First-principles data

[PBE+D3(BJ)] ordered Hf0.5Zr0.5Se3 (Pm), 2D form, 2 layers thick (remark: doubtful): N(E) within ~0.2 eV of E_F = 0.127 states/eV per atom
[PW91] TeSe (P4/mmm), (110) surface, 14.3 Å thin film: electron work function = 4.7 eV
[GGA-PBE] MgZnSn2O6 (R3): VRH shear modulus G = 57.92 GPa, modulus of elasticity (Hill average) = 152.9 GPa, Γ-point frequency of the computational cell's topmost phonon branch = 590.4 1/cm, energy of mixing ΔE_mix (reference states: ZnSnO3 and MgSnO3, both in space group R-3) = -1.967 meV per atom, harmonic average of the effective mass of holes over crystal directions = 2.218 m_0
[revPBE] HfTa2O6 (I4/mmm), (100) surface, 5.3 Å thin film: N(E) within ~0.2 eV of E_F = 0.611 states/eV per atom
[GGA-PBE] Ti2C (Fd-3m): a-axis lattice constant = 8.636 Å [experiment: a = 8.6 Å (ordered carbon vacancies, 33 at.% C)]
[GGA-PBE] NbPtS4, 2D form: N(E) within ~0.4 eV of E_F = 0.488 states/eV per atom
[MACE-MPA-0 (machine-learned potential)] CoAuAs2S2 (P21): volume = 17 A^3/atom
[DFT-LDA] In2Ga3AlAs6 (P3m1), neutral Ga antisite on the In site (GaIn) (site 1 of 2), cell size N_atoms = 36: calculated energy gap between occupied and unoccupied states = 0.000 eV
[GGA-PBEsol] natisite-type lithium titanium silicate, neutral Si vacancy (VSi), cell size N_atoms = 36: calculated maximum gap around the Fermi energy = 2.190 eV, calculated energy gap between occupied and unoccupied states = 1.010 eV
[GGA-PBEsol] CoCuAl (F-43m), (110) surface, 9.7 Å film: average nearest-neighbor distance ⟨d_NN⟩ = 2.335 Å, film thickness t from the outermost nuclear positions = 8.528 Å, closest atom–atom distance = 2.271 Å
[DFT-LDA] rhombohedral FeF3 (R-3c), Cl substituting for F, 1 in 24 (remark: not the ground state): ΔE_sub = 2.4 eV
[HSE06@PBE] ordered Sn0.25Si0.75O2 (C2), neutral Si vacancy (VSi) (site 2 of 2), cell size N_atoms = 24 (remark: doubtful): calculated maximum gap around the Fermi energy = 2.085 eV